Crystal	Case	Method	Remark	Shortest Pd–Pd bond length [Å]	d_max(Pd–Pd) [Å]	r(Pd_surf–Mo_ads) [Å]
clean Pd(111)	surface Pd atom (bonded to 9 Pd, and to Mo of the adsorbate; level with the adsorbate-free surface's top heavy atom) beside the adsorbed product of the step MoO2Cl2 → MoO2Cl* + Cl*, coverage 0.95 × 10¹⁴ cm⁻²	r2SCAN+rVV10	the product may have lower forms	2.71	2.84	2.46